Calculated properties

ordered Hf0.5Zr0.5O2 in No. 7, W–Y defect pair (WHf–YHf), polar orthorhombic phase, Hf and Zr in alternate (001) planes, charge 0, spin 1/2, about C1 symmetry, nucleus: Zr with 7 O at 2.02 to 2.27 Å, 3.41 Å from the atom with the most spin; DD-PBE0 on HSE06 geometries (remark: hardly checked against measurements for such a metal; the isotropic part lacks core polarization); Zr-91 spin-dipolar hyperfine constant A_dip (A∥ = A_iso + 2A_dip) -0.76 MHz
monoclinic zirconia in No. 14, Ga at the Zr position (GaZr), charge 0, spin 1/2, about C1 symmetry, nucleus: Zr with 7 O at 2.03 to 2.28 Å, 2.28 Å from the atom with the most spin; DD-PBE0 on HSE06 geometries (remark: a lower, rearranged state exists; the isotropic part lacks core polarization); Zr-91 spin-dipolar hyperfine constant A_dip (A∥ = A_iso + 2A_dip) 0.58 MHz
ZrSiO4 in I41/amd, N on O's site next to a vacancy of O, charge 0, spin 1/2, about Cs symmetry, nucleus: Zr with 1 N at 2.11 Å and 7 O at 2.14 to 2.34 Å, 3.55 Å from the atom with the most spin; DD-PBE0 on HSE06 geometries (remark: this charge is never the stable one; the isotropic part lacks core polarization); Zr-91 spin-dipolar hyperfine constant A_dip (A∥ = A_iso + 2A_dip) -4.17 MHz
HfO2 in Pca21, Sc on Hf's site next to Zr on Hf's site, charge 0, spin 1/2, about C1 symmetry, nucleus: Zr with 7 O at 2.02 to 2.29 Å, part of the defect, 3.73 Å from the atom with the most spin; DD-PBE0 on HSE06 geometries (remark: the electron may be partly the host's own; the isotropic part lacks core polarization); Zr-91 spin-dipolar hyperfine constant A_dip (A∥ = A_iso + 2A_dip) -0.14 MHz
α-alumina in No. 167, Zr–Zr defect pair (ZrAl–ZrAl), charge +1, spin 1/2, about D3 symmetry, nucleus: Zr with 6 O at 2.02 to 2.16 Å, part of the defect and with the most spin, mean of 2 alike; HSE (remark: hardly checked against measurements for such a metal; the orbital term is left out, and may be large; the isotropic part lacks core polarization); Zr-91 spin-dipolar hyperfine constant A_dip (A∥ = A_iso + 2A_dip) -8.77 MHz
2H-aluminum nitride, Ge–Zr defect pair (GeAl–ZrAl), charge +1, spin 1/2, about Cs symmetry, nucleus: Zr with 5 N at 2.04 to 2.71 Å, part of the defect and with the most spin; HSE (remark: hardly checked against measurements for such a metal; this charge is never the stable one; the orbital term is left out, and may be large; the isotropic part lacks core polarization); Zr-91 spin-dipolar hyperfine constant A_dip (A∥ = A_iso + 2A_dip) 19.9 MHz